Computed values

We ran r²SCAN on LaMnN₂ in I-42d, no. 122 and found that its volume is 14.0 Å³/atom.
When Ta₂FeAl₃ in P6₃/mmc, no. 194 is calculated with r²SCAN, the net magnetic moment is 0.00 μB/atom.
When BaGa₂As₂(121) surface in P2₁/c, no. 14 is calculated with RPBE, the adsorption energy of C by RPBE is 4.18 eV.
We ran PBEsol on B11 TiAu and found that its bulk modulus is 163 GPa.
We ran r²SCAN on Ag₈In in I4/mmm, no. 139 and found that its net magnetic moment is 0.00 μB/atom.
We ran r²SCAN on Cu₅Si₂(112) surface in C2/m, no. 12 and found that its surface energy is 0.91 J/m2.
When interstitial He in Hf2ZrGaN in Cmcm is calculated with r²SCAN, the change of the cell's net moment with one He atom added is 0.00 μB.
When spinel CdSc₂S₄ is calculated with r²SCAN, the volume is 22.3 Å³/atom.
We ran r²SCAN on Y5ZrNbO12 in P1 and found that its share of the equilibrium shape on its main form of face is 31 % and its flatness of the equilibrium shape is 1.1.
When ErPaO4 in P4/mmm is calculated with r²SCAN, the bulk modulus is 218 GPa.
We ran HSE06 with spin-orbit coupling where it matters, averaged at 300 K, over all directions on chalcopyrite cadmium tin phosphide and found that its mean hole mass in HSE06 is 0.43 mₑ.
When beryllium sulfate (BeSO₄) in I-4, no. 82 is calculated with HSE06, the calculated band gap is 9.25 eV.